Compound & Symmetry & Case & Theory & Result \\
\hline
Cu2SbI & P3m1 & cell parameters taken from Cu2SbBr & PBE+D3(BJ) & mean nearest-neighbour (NN) spacing 2.503 angstrom; d_avg (I site to first-shell neighbours) 2.715 angstrom \\
ordered HgSe0.5S0.5 & P-4m2 & -3.6% (100) biaxial strain & LDA & calculated band-gap energy 0.00 eV \\